Computed values

crystal  space group  functional  result
VZrSe  I4/mmm, no. 139  r2SCAN+rVV10  largest atomic magnetic moment 0.64 μ_B; magnetization 0.00 T; absolute DOS spin polarization at E<sub>F</sub> 0.0 %; ferromagnetic stabilization energy relative to the lowest competing magnetic order -8.5 meV per magnetic atom
AmO  P6<sub>3</sub>mc, no. 186  r²SCAN  largest atomic magnetic moment 5.81 μ_B; magnetization 2.03 T; absolute DOS spin polarization at E<sub>F</sub> 76 %; ferromagnetic stabilization energy relative to the lowest competing magnetic order 38 meV per magnetic atom
Cr2MnRu3Ge2  P-4m2  GGA-PBEsol  largest atomic magnetic moment 1.78 μ_B; magnetization 0.00 T; absolute DOS spin polarization at E<sub>F</sub> 0.0 %
Ni<sub>9</sub>Y<sub>2</sub>La  R-3m, no. 166  r²SCAN  largest atomic magnetic moment 0.30 μ_B; magnetization 0.11 T; absolute DOS spin polarization at E<sub>F</sub> 39 %; ferromagnetic stabilization energy relative to the lowest competing magnetic order 6 meV per magnetic atom